Task: estimate the r2SCAN+rVV10 result for the reaction Si-O + H2O → Si-OH + H-O of one molecule with one Si-O bond in x = 1.75 composition of a-SiOₓ modeled by Si40O70 (product of attack on a representative 1.62 Å Si–O bond, attacked Si initially coordinated by 4 O, leaving O by 2 Si at 125° to that bond) (remark: the glass is a bond-switching model).
Answer: distance of the departing oxygen atom from the attacked silicon atom 3.13 Å, distance from the molecule-derived O to the attacked Si site 1.61 Å, distance between the O of the molecule and the transferred H 2.81 Å and r(leaving O···transferred H) 0.97 Å

Q: What does r2SCAN+rVV10 give for the reaction Si-O + NH3 → Si-NH2 + H-O of one molecule with one Si-O bond in B- and P-doped silica glass with B:P:Si = 3:2:14 (simulated as Si28B6P4O75) (at one 1.63 Å bond picked for a low transition state, with the attacked Si bonded to 4 O, and the leaving O to 1 P and 1 Si at an angle of 151° to the bond, with the molecule beside it, before it reacts) (remark: the glass is a bond-switching model)?
A: The distance of the departing oxygen atom from the attacked silicon atom is 1.78 Å, the distance from the molecule-derived N to the attacked Si site is 1.93 Å, the distance between the N of the molecule and the transferred H is 1.04 Å and the r(leaving O···transferred H) is 2.46 Å.

Task: estimate the r2SCAN+rVV10 result for the reaction Si-O + NH3 → Si-NH2 + H-O of one molecule with one Si-O bond in a-SiOCN (11 at.% H, Si40O40N18C10H14 supercell) (one representative Si–O–Si bridge (angle 120°, bond to be broken 1.62 Å), attacked Si linked to 3 O and 1 N, leaving O to 2 Si, molecule alongside but not yet reacted) (remark: the glass is a bond-switching model).
Answer: distance of the departing oxygen atom from the attacked silicon atom 1.62 Å, distance from the molecule-derived N to the attacked Si site 4.18 Å, distance between the N of the molecule and the transferred H 1.02 Å and r(leaving O···transferred H) 4.21 Å

Task: estimate the r2SCAN+rVV10 result for the reaction Si-O + H2O → Si-OH + H-O of one molecule with one Si-O bond in amorphous SiO2 of low density (at one 1.61 Å bond picked as typical, with the attacked Si bonded to 4 O, and the leaving O to 2 Si at an angle of 146° to the bond, in the product) (remark: the glass is a bond-switching model).
Answer: distance of the departing oxygen atom from the attacked silicon atom 3.47 Å, distance from the molecule-derived O to the attacked Si site 1.63 Å, distance between the O of the molecule and the transferred H 1.69 Å and r(leaving O···transferred H) 0.98 Å

Q: What does r2SCAN+rVV10 give for the reaction Si-O + HBr → Si-Br + H-O of one molecule with one Si-O bond in amorphous phosphosilicate with a 1:8 phosphorus-to-silicon atom ratio (represented by Si32P4O74) (product of attack on a representative 1.62 Å Si–O bond, attacked Si initially coordinated by 4 O, leaving O by 2 Si at 148° to that bond) (remark: the glass is a bond-switching model)?
A: The distance of the departing oxygen atom from the attacked silicon atom is 3.08 Å, the distance from the molecule-derived Br to the attacked Si site is 2.21 Å, the distance between the Br of the molecule and the transferred H is 2.92 Å and the r(leaving O···transferred H) is 0.97 Å.

Task: estimate the r2SCAN+rVV10 result for the reaction Si-O + NH3 → Si-NH2 + H-O of one molecule with one Si-O bond in organosilicate glass (SiCOH) with two methyl groups to three Si (modelled as Si27C18O45H54) (at one 1.64 Å bond picked for a low transition state, with the attacked Si bonded to 3 O and 1 C, and the leaving O to 2 Si at an angle of 130° to the bond, in the product) (remark: the glass is a bond-switching model).
Answer: distance of the departing oxygen atom from the attacked silicon atom 3.32 Å, distance from the molecule-derived N to the attacked Si site 1.73 Å, distance between the N of the molecule and the transferred H 1.66 Å and r(leaving O···transferred H) 1.01 Å

Task: estimate the r2SCAN+rVV10 result for the reaction Si-OH + HCl → Si-Cl + H2O of one molecule with one Si-OH bond in SiO2 (amorphous, Si:OH = 6:1, model formula Si36O75H6) (at one 1.62 Å bond picked as typical, with the attacked Si bonded to 4 O, and the leaving O to 1 H and 1 Si at an angle of 115° to the bond, with the molecule beside it, before it reacts) (remark: the glass is a bond-switching model).
Answer: distance of the departing oxygen atom from the attacked silicon atom 1.62 Å, distance from the molecule-derived Cl to the attacked Si site 4.21 Å, distance between the Cl of the molecule and the transferred H 1.31 Å and r(leaving O···transferred H) 1.66 Å

Q: What does r2SCAN+rVV10 give for the reaction Si-O + H2O → Si-OH + H-O of one molecule with one Si-O bond in fluorosilicate glass (SiOF) with 7% F (modelled as Si36F8O68) (at one 1.62 Å bond picked as typical, with the attacked Si bonded to 4 O, and the leaving O to 2 Si at an angle of 135° to the bond, in the product) (remark: the glass is a bond-switching model)?
A: The distance of the departing oxygen atom from the attacked silicon atom is 3.00 Å, the distance from the molecule-derived O to the attacked Si site is 1.61 Å, the distance between the O of the molecule and the transferred H is 2.76 Å and the r(leaving O···transferred H) is 0.97 Å.